r²SCAN+rVV10 predicts that the reaction MoCl5 → MoCl4* + Cl* at a full inhibitor layer of trimethoxy(propyl)silane (bound by Si(nPr)(OMe)3 → SiC5H13O2* + CH2O* + ½ H2; 2.0 per nm²), less one molecule per cell, on bare Mo(110) surface (1.54 nm² cell) has a shorter reacting Mo–Cl bond distance at the saddle point of 2.48 angstrom and a TS Mo···Cl distance, longer reacting contact of 3.24 angstrom.

r²SCAN+rVV10 gives the reaction MoCl5 → MoCl4* + Cl* at a full inhibitor layer of butyltrihydroxysilane (bound by Si(nBu)(OH)3 → SiC4H11O3* + ½ H2; 5.6 per nm²), less one molecule per cell, on bare TiN(100) surface (1.78 nm² cell) (remark: an unconfirmed saddle) a reacting Mo–Cl bond distance at the saddle point of 3.24 angstrom and a reacting Cl–Ti bond distance at the saddle point of 3.52 angstrom.